Simulation summary

DFT (r2SCAN) run on TiSi2 (Strukturbericht C54), (131) twin boundary, S on Ti site, substituting for Ti on the boundary plane, one solute atom per 0.73 nm², with a the shortest axis and c the longest (remark: not checked against measurements; the solute relaxes over 1 Å off that site) finished: segregation energy relative to a substitutional site in bulk TiSi2 (negative = favorable segregation) = -0.09 eV